Q: What does r²SCAN give for ordered Ba₀.₅Sr₁.₅CoPdN (Fmmm)?
A: The mean atomic volume is 20.8 A^3/atom.

Task: estimate the HSE result for GaZnPd₄P (P4/mmm).
Answer: mean atomic volume 14.7 A^3/atom

Task: estimate the r²SCAN result for Sn₃SSe₂ (C2/c).
Answer: mean atomic volume 26.3 A^3/atom

Q: What does r2SCAN+D4 give for RbLi₂PSe₂S₂ (Fmm2)?
A: The mean atomic volume is 23.8 A^3/atom.

Task: estimate the r²SCAN result for NbTaC (P1̄).
Answer: mean atomic volume 14.0 A^3/atom

Task: estimate the GGA-PBEsol result for InRh₂Zn (Fm3̄m).
Answer: mean atomic volume 14.7 A^3/atom

Task: estimate the r²SCAN result for InRh₃Mg₃ (R3̄m).
Answer: mean atomic volume 17.1 A^3/atom

Q: What does GGA-PBEsol give for ZnPd₃ (I4/mmm)?
A: The mean atomic volume is 14.2 A^3/atom.